1. B1 lutetium monotelluride: PBE electronic density of states near the Fermi level (within about 0.2 eV) 0.588 states/eV per atom, mean Fermi speed 7.733 10⁵ m/s
2. Ca2In3As3 (calcium indium arsenide) (space group P4mm), +1% [110] uniaxial strain: r2SCAN electronic density of states near the Fermi level (within about 0.2 eV) 0.260 states/eV per atom
3. VNbC2 (vanadium niobium carbide) (space group P-6m2), under biaxial strain of -4.5% in the (0001) plane, other dimensions fixed: PBE electronic density of states near the Fermi level (within about 0.2 eV) 0.767 states/eV per atom, mean Fermi speed 3.101 10⁵ m/s, electron spin polarization in an energy window around E_F -2.32 %, maximum local spin moment 0.366 Bohr magnetons, ΔE vs. the undeformed cell 95.04 meV atom⁻¹, direction-averaged in-plane stress σ_ip (positive for tension) -34.07 GPa
4. ZnSnS2 (zinc tin sulfide) (space group P4mm): optB88-vdW (remark: doubtful) electronic density of states near the Fermi level (within about 0.2 eV) 0.142 states/eV per atom